DFT results

* arsenic dangling bond with three Ga neighbours plus an added F atom, near the interface of a HfO2 on GaAs(110) stack, 0.9 Å deep in GaAs, from interface 1 at its top (110) face bordering HfO2: r2SCAN (remark: one site in one model; the site was built around H, so may be tight; a lower structure may be missing; the passivant doesn't stay bonded at the defect; the defect moves or rebonds away from this site; not checked against measurements) fluorine binding energy relative to the interstitial 6.7 Å inside GaAs, with the Fermi level at the valence band maximum of GaAs (positive if bound) 2.00 eV, binding energy (positive if bound) relative to interstitial F 6.7 Å into the GaAs, Fermi level at mid-gap of GaAs 2.00 eV, Eb (positive = bound) vs. F_i at 6.7 Å depth in GaAs, EF = E_CBM of GaAs 2.00 eV